trigonal VSn2PtSe8 [P-3m1] was studied in PBEsol+DMFT (remark: doubtful: the cells may be in different spin or electronic states, so their differences needn't come from the stated change), where its highest long-lived on-site d-electron moment in the paramagnetic (PM) phase equals 2.421 μB and its max. instantaneous d moment equals 2.856 μB.
cubic Fe2MnPd [Fm-3m] was studied in PBEsol+DMFT, where its highest long-lived on-site d-electron moment in the paramagnetic (PM) phase equals 3.433 μB and its max. instantaneous d moment equals 3.623 μB.
Within PBEsol+DMFT, rhombohedral Ta2Co3Cu [R-3m] is found to have a highest long-lived on-site d-electron moment in the paramagnetic (PM) phase of 0.230 μB, a max. instantaneous d moment of 1.487 μB and a quasiparticle mass enhancement of 1.315.
Within PBEsol+DMFT, tetragonal Pb4MnSe2Te3 [I4mm] (-2.4% biaxial strain in the (001) plane) (remark: not the ground state) is found to have a highest long-lived on-site d-electron moment in the paramagnetic (PM) phase of 4.837 μB and a max. instantaneous d moment of 4.855 μB.
Within PBEsol+DMFT, trigonal Pb3Nb2TiO9 [P-3m1] is found to have a highest long-lived on-site d-electron moment in the paramagnetic (PM) phase of 0.219 μB, a max. instantaneous d moment of 1.473 μB and a quasiparticle mass enhancement of 1.239.
Within PBEsol+DMFT, hexagonal Nb2AlN [P6_3/mmc] (+1.2% biaxial strain in the (10-10) plane) is found to have a highest long-lived on-site d-electron moment in the paramagnetic (PM) phase of 0.085 μB, a max. instantaneous d moment of 1.692 μB and a quasiparticle mass enhancement of 1.102.
monoclinic RuSe4 [C2/m] was studied in PBEsol+DMFT, where its highest long-lived on-site d-electron moment in the paramagnetic (PM) phase equals 0.044 μB, its max. instantaneous d moment equals 1.373 μB and its quasiparticle mass enhancement equals 1.072.
Within PBEsol+DMFT, tetragonal MgRh4Al3 [I4_1/amd] is found to have a highest long-lived on-site d-electron moment in the paramagnetic (PM) phase of 0.037 μB, a max. instantaneous d moment of 1.090 μB and a quasiparticle mass enhancement of 1.072.
tetragonal Rb2MnBr4 [I4/mmm] was studied in PBEsol+DMFT (remark: not the ground state), where its highest long-lived on-site d-electron moment in the paramagnetic (PM) phase equals 4.840 μB and its max. instantaneous d moment equals 4.856 μB.
Within PBEsol+DMFT, trigonal RhPt4Ag3 [P3m1] is found to have a highest long-lived on-site d-electron moment in the paramagnetic (PM) phase of 0.314 μB, a max. instantaneous d moment of 1.302 μB and a quasiparticle mass enhancement of 1.121.
Within PBEsol+DMFT, orthorhombic MgCdCo2O4 [Cmmm] is found to have a highest long-lived on-site d-electron moment in the paramagnetic (PM) phase of 2.891 μB and a max. instantaneous d moment of 2.910 μB.
MgTaCo2 [Fm-3m] was studied in PBEsol+DMFT, where its highest long-lived on-site d-electron moment in the paramagnetic (PM) phase equals 0.362 μB, its max. instantaneous d moment equals 1.427 μB and its quasiparticle mass enhancement equals 1.640.